Calculated properties

crystal  system  functional  remark  result
amorphous SiO$_{2}$ film surface with an areal OH density of 4.1/nm²  reaction O-H* + Mo(NMe2)4 → O-Mo(NMe2)3* + HNMe2 (Mo(NMe2)4 = tetrakis(dimethylamido)molybdenum) at a full inhibitor layer of bis(dimethylamino)dimethylsilane (bound by SiMe2(NMe2)2 + H* → SiC4H12N* + C2H7N; 2.1 per nm²), less one molecule per cell,, cell footprint 1.45 nm², gas pressure set to 10 Pa  transition-state theory on r2SCAN+rVV10  not checked against measurements; one patch of a glass that a learned potential made; the reference layer relaxed to a lower form; the slab has a lower form; with estimated vibrations  log₁₀ of the net reaction rate per surface site (s⁻¹) at 150 °C, side reactions ignored -0.7; log₁₀ of the net reaction rate per surface site (s⁻¹) at 250 °C, side reactions ignored -1.2; log₁₀ of the net reaction rate per surface site (s⁻¹) at 350 °C, side reactions ignored -1.6
clean (100) surface of TiN  reaction RuCpEt(CO)2 → Ru(C5H5)Et(CO)* + CO* (RuCpEt(CO)2 = dicarbonyl(cyclopentadienyl)(ethyl)ruthenium) at a full inhibitor layer of acetylacetone (enol) (bound by Hacac → C5H7O2* + ½ H2; 3.4 per nm²), cell footprint 1.78 nm², gas pressure set to 10 Pa  transition-state theory on rev-vdW-DF2//r2SCAN+rVV10  not checked against measurements; from a constrained structure, not a true saddle; its electronic state is in doubt; the final products' energy is unknown; with estimated vibrations  log₁₀ of the net reaction rate per surface site (s⁻¹) at 150 °C, side reactions ignored -48.2; log₁₀ of the net reaction rate per surface site (s⁻¹) at 250 °C, side reactions ignored -39.4; log₁₀ of the net reaction rate per surface site (s⁻¹) at 350 °C, side reactions ignored -33.4
W native oxide, modeled as a-WO$_{3}$ with 4.1 OH/nm²  reaction O-H* + MoO2Cl2 → O-MoO2Cl* + HCl at a full inhibitor layer of butylphosphonic acid (bound by BuPO3H2 + OH* → PC4H10O3* + H2O; 1.4 per nm²), less one molecule per cell,, cell footprint 1.46 nm², gas pressure set to 10 Pa  transition-state theory on optB88-vdW//r2SCAN+rVV10  not checked against measurements; a lower path may exist; from a constrained structure, not a true saddle; one patch of a glass that a learned potential made; the constraint may raise the top; with estimated vibrations  log₁₀ of the net reaction rate per surface site (s⁻¹) at 250 °C, side reactions ignored 1.0; log₁₀ of the net reaction rate per surface site (s⁻¹) at 400 °C, side reactions ignored 0.6; log₁₀ of the net reaction rate per surface site (s⁻¹) at 550 °C, side reactions ignored 0.4
H-passivated Ge(100)-2×1 with each dimer atom bonded to one H  reaction Ge-H* + RuO4 → Ge-(RuO4·H)*, cell footprint 1.28 nm², gas pressure set to 10 Pa  transition-state theory on r2SCAN+rVV10  this method missed its lab check on sticking probabilities; a lower path may exist; an electron probably moves on adsorption; the path was followed in a higher electronic state  log₁₀ of the net reaction rate per surface site (s⁻¹) at 150 °C, side reactions ignored 4.3; log₁₀ of the net reaction rate per surface site (s⁻¹) at 250 °C, side reactions ignored 4.2; log₁₀ of the net reaction rate per surface site (s⁻¹) at 350 °C, side reactions ignored 4.0; log₁₀ of the net reaction rate per surface site (s⁻¹) at 450 °C, side reactions ignored 3.7
amorphous HfO$_{2}$ film surface with an areal OH density of 6.7/nm²  reaction Hf(NMe2)4 → HfC8H24N4(H)* (in which the surface's O-H bond parts, with what it took from the surface in brackets; Hf(NMe2)4 = tetrakis(dimethylamido)hafnium) at a full inhibitor layer of 1-octanethiol (bound by OctSH + OH* → C8H17S* + H2O; 4.2 per nm²), less one molecule per cell,, cell footprint 1.19 nm², gas pressure set to 10 Pa  transition-state theory on ωB97M-V//r2SCAN+rVV10  not checked against measurements; from a constrained structure, not a true saddle; one patch of a glass that a learned potential made; the product can fall back, so it assumes a further step that takes 1 s; the top may be a constrained point on the way into the layer; with estimated vibrations  log₁₀ of the net reaction rate per surface site (s⁻¹) at 150 °C, side reactions ignored -0.7; log₁₀ of the net reaction rate per surface site (s⁻¹) at 250 °C, side reactions ignored -3.9; log₁₀ of the net reaction rate per surface site (s⁻¹) at 350 °C, side reactions ignored -6.6
amorphous Al$_{2}$O$_{3}$ film surface with an areal OH density of 7.2/nm²  reaction Ru(acac)3 → Ru(acac)2* + acac* (Ru(acac)3 = tris(acetylacetonato)ruthenium), cell footprint 2.22 nm², gas pressure set to 10 Pa  transition-state theory on rev-vdW-DF2//r2SCAN+rVV10  this method missed its lab check on sticking probabilities; a lower, reacted state exists; one patch of a glass that a learned potential made; the product can fall back, so it assumes a further step that takes 1 s; the slab has a lower form; with estimated vibrations  log₁₀ of the net reaction rate per surface site (s⁻¹) at 150 °C, side reactions ignored -15.7; log₁₀ of the net reaction rate per surface site (s⁻¹) at 250 °C, side reactions ignored -16.2; log₁₀ of the net reaction rate per surface site (s⁻¹) at 350 °C, side reactions ignored -16.4; log₁₀ of the net reaction rate per surface site (s⁻¹) at 450 °C, side reactions ignored -16.6
Cu(111) (clean surface)  reaction Ru(PhEt)(Et-chd) → Ru(Et-chd)* + PhEt* (Ru(PhEt)(Et-chd) = (1-ethyl-1,4-cyclohexadiene)(ethylbenzene)ruthenium) at a full inhibitor layer of butanethiol (bound by BuSH → C4H9S* + ½ H2; 6.1 per nm²), cell footprint 1.48 nm², gas pressure set to 10 Pa  transition-state theory on rev-vdW-DF2//r2SCAN+rVV10  not checked against measurements; a surface atom is drawn up, over an unknown barrier; from a constrained structure, not a true saddle; its electronic state is in doubt; the final products' energy is unknown; the top may be a constrained point on the way into the layer; with estimated vibrations  log₁₀ of the net reaction rate per surface site (s⁻¹) at 150 °C, side reactions ignored -37.0; log₁₀ of the net reaction rate per surface site (s⁻¹) at 250 °C, side reactions ignored -29.8; log₁₀ of the net reaction rate per surface site (s⁻¹) at 350 °C, side reactions ignored -24.9
β-Si3N4(0001) with 6.0 OH and 6.0 NH per nm², carrying the product of O-H* + Mo(NtBu)2(NMe2)2 → O-Mo(NtBu)2(NMe2)* + HNMe2  reaction Mo(NtBu)2(NMe2)* + H2 → MoH(NtBu)2* + HNMe2, 1.50 nm² cell, gas at 10 Pa  transition-state theory on r2SCAN+rVV10  not checked against measurements; the adsorbed and transition states count from slightly different forms of the surface; the precursor's own reaction is doubtful; the reference surface relaxed to a lower form; the slab has a lower form  log₁₀ of the net reaction rate per surface site (s⁻¹) at 150 °C, side reactions ignored -14.1; log₁₀ of the net reaction rate per surface site (s⁻¹) at 250 °C, side reactions ignored -10.9; log₁₀ of the net reaction rate per surface site (s⁻¹) at 350 °C, side reactions ignored -8.7; log₁₀ of the net reaction rate per surface site (s⁻¹) at 450 °C, side reactions ignored -7.2